DFT results

When silver vacancy diffusion in tetragonal Ag2Sr2SeSF2 [P4mm, No. 99] (ion charge: 1, path: the easiest) is calculated with r²SCAN on a learned potential's paths, the diffusion energy barrier is 0.07 eV.

When interstitial potassium diffusion in 3C-carborundum (1+ charge state, unpaired electrons: 2) is calculated with RPA+ on r²SCAN's orbitals (remark: If the spin changes on the way, to 0 unpaired electrons, the barrier in r2SCAN could be as low as 1.42 eV; If the spin changes on the way, to 0 unpaired electrons, the barrier in HSE06 could be as low as 1.24 eV; this method missed its lab check), the ΔEm for three-dimensional migration is 1.63 eV.

We ran RPA+ on HSE06's orbitals on interstitial aluminum diffusion in bixbyite yttrium sesquioxide (1+ charge state) (remark: this method missed its lab check) and found that its ΔEm for three-dimensional migration is 0.83 eV.

We ran RPA+ on HSE06's orbitals on interstitial nickel diffusion in rutile tin(IV) oxide (2+ charge state, unpaired electrons: 2) (remark: By the program's test, r2SCAN's top is a crossing of two electronic states, and not a smooth saddle; this method missed its lab check) and found that its migration barrier along [0 0 1] is 0.81 eV.